PBEsol gives W at the coincidence interface of Mo(110) with TiN(001) (one solute atom per 0.84 nm², matched at 12:10 surface cells, rotated by 26.2°, TiN strained by -1.9% and -4.1%) (remark: not checked against measurements; an idealized interface, with no sites tried inside the TiN) an energy change on moving the solute from a substitutional site in bulk Mo to the most stable segregation site of 0.02 eV.